{"formula": "GaSnBi(100)", "sg": "I4mm, tetragonal", "case": "d_slab = 12.0 Å", "xc": "DFT-r2SCAN", "work function [eV]": 4.09}
{"formula": "HfVGa", "sg": "I4/mmm, tetragonal", "case": "W substitutional on vanadium (W_V), 1/10 substitution", "xc": "DFT-PBEsol", "substitution energy [eV]": 0.04}
{"formula": "hexalithium uranate", "sg": "R-3m, rhombohedral", "case": "Na substitutional on Li (Na_Li), doped with 16.7% sodium", "xc": "DFT-HSE06", "lattice constant c [Å]": 7.452, "mean distance from the doped site to its 4 nearest neighbours [Å]": 2.246}
{"formula": "CoSbTe", "sg": "P21/c, monoclinic", "xc": "DFT-r2SCAN", "theoretical band gap [eV]": 0.00}
{"formula": "PdAu5In2", "sg": "Pbam, orthorhombic", "case": "neutral Au vacancy (V_Au) (site 2 of 3), 32-atom cell, μi = μi(pure element)", "xc": "DFT-PBEsol", "formation energy [eV]": 0.32}
{"formula": "Sn2GeSi", "sg": "Ama2", "xc": "DFT-PBEsol", "volume [Å³/atom]": 27.8}
{"formula": "strontium carbonate(110)", "sg": "Ama2, orthorhombic", "case": "d_slab = 10.7 Å", "xc": "r2SCAN+D4", "electron affinity [eV]": 0.89}
{"formula": "TaFeGe(11-20)", "sg": "P63mc, hexagonal", "case": "d_slab = 6.1 Å", "xc": "HSEsol", "remark": "doubtful", "work function [eV]": 4.64}